DFT results

Compound  Space group  Method  Result
C13H11N3O  P-1, #2  r²SCAN+rVV10  electron density of states mass 4.8 m_e; effective density of conduction states at 300 K 2.7e+20 per cm³; distance to the next conduction band 0.11 eV; hole mass 15 m_e; hole density of states mass 9.7 m_e; effective density of valence states at 300 K 7.5e+20 per cm³
CoLa8BaSi6O26  P1, #1  r²SCAN+U  electron density of states mass 16 m_e; effective density of conduction states at 300 K 1.5e+21 per cm³; distance to the next conduction band of its spin 0.57 eV; distance to the conduction bottom of the other spin 0.84 eV; hole mass 20 m_e; hole density of states mass 8.4 m_e